* CF₂ on an otherwise clean Co(0001) surface, intact molecule, surface coverage 1.19 nm^-2: rev-vdW-DF2 (remark: at best metastable, as a reacted form is lower in r2SCAN+rVV10) shortest bond from adsorbate C to surface Co 1.93 Å
* SiCl₃OC(CH₃)(CHC(CH₃)(O)) on CoSi₂(110), mixed Co/Si termination: rev-vdW-DF2 (remark: a lower, chelated state may have been missed) shortest C–Co bond length between adsorbate and surface 2.10 Å, shortest O–Si bond length between adsorbate and surface 1.72 Å, shortest C–Si bond length between adsorbate and surface 1.97 Å, shortest Cl–Co bond length between adsorbate and surface 2.63 Å, largest C-C bond length inside the adsorbate 1.52 Å, largest C-O bond length inside the adsorbate 1.46 Å
* CH₃NC/CoAl(110) with mixed Al/Co termination: rev-vdW-DF2 shortest C–Co bond length between adsorbate and surface 1.77 Å, shortest C–Al bond length between adsorbate and surface 2.52 Å, shortest N–Co bond length between adsorbate and surface 2.03 Å, largest C-N bond length inside the adsorbate 1.44 Å, d(C–H) in the adsorbate 1.10 Å
* CH3NC(CH3)NC adsorbed on Co/Si-terminated CoSi(100): rev-vdW-DF2 shortest C–Co bond length between adsorbate and surface 1.76 Å, shortest N–Co bond length between adsorbate and surface 1.97 Å, largest C-N bond length inside the adsorbate 1.47 Å, d(C–C) in the adsorbate 1.51 Å